Simulation summary

Task: estimate the optB86b-vdW on r2SCAN geometries result for the Cu_i defect in HfB2 (#191) (remark: not checked against measurements; may not be converged with the cell's size; it pushes an atom of B off its site).
Answer: solution energy of Cu relative to bulk Cu 7.22 eV

Task: estimate the PBEsol on rescaled r2SCAN geometries result for the N_i defect in Zr (#194) (minimum-energy position, CN = 6 (N–Zr), via dissociation of NH3 into dissolved N and free H2) (remark: the same calculation in r2SCAN missed its lab check on heats of solution).
Answer: solution energy without ZPE correction -2.82 eV and solution energy E_sol with r²SCAN ZPE -3.24 eV

Q: What does PBEsol on r2SCAN geometries give for an extra Tl atom in organosilicate glass (SiCOH) with two methyl groups to three Si (charge 0, mean over cells' lowest sites) (remark: not checked against measurements; the glass is a bond-switching model)?
A: The solution energy relative to bulk Tl is 2.12 eV and the formation energy with μ_Tl set to the energy of an isolated Tl atom is -0.27 eV.

Task: estimate the r²SCAN result for the Al_W defect in WN (#221) (remark: not checked against measurements).
Answer: Al impurity formation energy, referenced to bulk Al and bulk W 0.63 eV

Task: estimate the HSE06 on r2SCAN geometries result for an extra Zn atom in amorphous Al2SiO5 (charge +2, Fermi level at mid-gap, mean over cells' lowest sites) (remark: not checked against measurements; a learned potential made the glass).
Answer: formation energy with μ_Zn set to the energy of an isolated Zn atom -1.01 eV

Task: estimate the r²SCAN result for the Al_N defect in Ta4N5 (#87) (lowest-energy inequivalent site) (remark: not checked against measurements).
Answer: solution energy of Al relative to bulk Al and N2 3.06 eV

Task: estimate the rev-vdW-DF2 on r2SCAN+rVV10 geometries result for one CH4 molecule in H-free amorphous silicon oxycarbide with 9 at.% C (Si42C10O64 model) (deepest energy well in a single cell, centered 3.44 Å from the closest atom of the undisturbed matrix, with a closest contact of 2.61 Å between H and O) (remark: not checked against measurements; the glass is a bond-switching model).
Answer: insertion energy (from the gas phase, negative when bound) -0.34 eV

Q: What does PBEsol on r2SCAN geometries give for an extra La atom in phosphosilicate glass with one P to eight Si (charge state +1, E_F at midgap, averaged over the lowest-energy site of each cell) (remark: not checked against measurements; the glass is a bond-switching model)?
A: The solution energy relative to bulk La is -2.92 eV and the formation energy with μ_La set to the energy of an isolated La atom is -7.66 eV.